solid Ru(C9H12)(acac)2 (C9H12 has SMILES C1=CC2CC=CC(C1)C2), molecular crystal, space group P-1, 2 formula units per primitive cell / rev-vdW-DF2 / d$_{avg}$(Ru–O) 2.077 Å / d$_{avg}$(Ru–C) 2.197 Å / shortest C···H contact between neighbouring molecules 2.65 Å / shortest H···H contact between neighboring molecules 2.12 Å / shortest O···H contact between neighbouring molecules 2.52 Å